First-principles data

alpha-potassium carbonate was studied in DFT (LDA), where its calculated band gap equals 3.19 eV. Within EAM (force field), TaMo (space group Cmmm, No. 65) (under +1.2% shear between [100] and [010]) (remark: without LO-TO splitting) is found to have an ω_max(Γ) of 224 1/cm. Within PET-OMat-S+D3(BJ) (machine-learned potential), CsNaMnH6 (space group F-43m, No. 216) is found to have an E_form of -0.05 eV atom⁻¹. InCu7O4 (space group C2/m, No. 12) (+0.75% biaxial strain parallel to (001)) was studied in DFT-PBEsol, where its a-axis lattice constant equals 6.330 Å, its b lattice parameter equals 5.956 Å, its c equals 9.015 Å, its calculated density equals 6.206 g cm⁻³, its mean nearest-neighbour (NN) spacing equals 1.877 Å and its shortest Cu–neighbor distance in the first coordination shell equals 1.814 Å.